Simulation summary

Formula	Theory	Volumetric mass density [g cm⁻³]	Decomposition energy ΔE_d (compound minus competing phases) [meV atom⁻¹]	Cohesive energy [eV/atom]
cubic CaTa2O6	r²SCAN	7.02	87	7.10